Simulation summary

1. methylated a-SiO₂ slab modeling SiOCH, bearing 2.8 Si-CH₃ groups and 1.4 OH groups per nm², reaction O-H* + Ge2H6 → O-GeH2(GeH3)* + H2, 1.45 nm² cell, gas at 10 Pa: transition-state theory on rev-vdW-DF2//r²SCAN+rVV10 (remark: this method missed its lab check on sticking probabilities; one patch of a glass that a learned potential made; the slab may have a lower form) log10 of the net turnover frequency in s⁻¹ at 150 °C, neglecting competing reactions -17.0, log10 of the net turnover frequency in s⁻¹ at 250 °C, neglecting competing reactions -13.8, log10 of the net turnover frequency in s⁻¹ at 350 °C, neglecting competing reactions -11.5, log10 of the net turnover frequency in s⁻¹ at 450 °C, neglecting competing reactions -9.9
2. bare Ru(0001), reaction Ru(EtCp)(NC4H4) → C11H12NRu* + H* (by C-H scission; Ru(EtCp)(NC4H4) = (ethylcyclopentadienyl)(pyrrolyl)ruthenium), 1.01 nm² cell, gas at 10 Pa: transition-state theory on r²SCAN+rVV10 (remark: this method missed its lab check on sticking probabilities; assumes that the H is carried off; crowded by its periodic images; the adsorbed molecule has a nearly broken bond; with estimated vibrations) log10 of the net turnover frequency in s⁻¹ at 150 °C, neglecting competing reactions 3.9, log10 of the net turnover frequency in s⁻¹ at 250 °C, neglecting competing reactions 4.1, log10 of the net turnover frequency in s⁻¹ at 350 °C, neglecting competing reactions 4.1, log10 of the net turnover frequency in s⁻¹ at 450 °C, neglecting competing reactions 4.1
3. amorphous Si3N4 with 4.3 NH2 and 4.3 NH per nm², reaction N-H* + MoO2Cl2 → N-MoO2Cl* + HCl at a full inhibitor layer of methanesulfonic acid (bound by MeSO3H + NH2* → CH3SO3* + NH3; 3.4 per nm²), less one molecule per cell,, 1.16 nm² cell, gas at 10 Pa: transition-state theory on HSE06-D3(BJ)//r²SCAN+rVV10 (remark: not checked against measurements; its edge-sharing tetrahedra may be unusually reactive; one patch of a glass that a learned potential made; the slab has a lower form; with estimated vibrations) log10 of the net turnover frequency in s⁻¹ at 250 °C, neglecting competing reactions -3.9, log10 of the net turnover frequency in s⁻¹ at 400 °C, neglecting competing reactions -3.3, log10 of the net turnover frequency in s⁻¹ at 550 °C, neglecting competing reactions -2.9
4. amorphous Al₂O₃ surface with an OH density of 7.2 nm⁻², reaction O-H* + MoO2Cl2 → O-MoO2Cl* + HCl at a full inhibitor layer of 1,3-diisopropylimidazol-2-ylidene (bound by IiPr → IiPr*; 0.9 per nm²), 1.11 nm² cell, gas at 10 Pa: transition-state theory on ωB97M-V//r²SCAN+rVV10 (remark: not checked against measurements; one patch of a glass that a learned potential made; the slab has a lower form; with estimated vibrations) log10 of the net turnover frequency in s⁻¹ at 250 °C, neglecting competing reactions 4.1, log10 of the net turnover frequency in s⁻¹ at 400 °C, neglecting competing reactions 4.2, log10 of the net turnover frequency in s⁻¹ at 550 °C, neglecting competing reactions 4.1